Pd4Bi3 (space group I4/mmm); DFT-r2SCAN; maximum ρλ over the transport axes 20.0 ×10⁻¹⁶ Ω m²
Mn2Hf3S8 (space group C2/m); DFT-r2SCAN; maximum sphere-projected spin moment 4.23 Bohr magnetons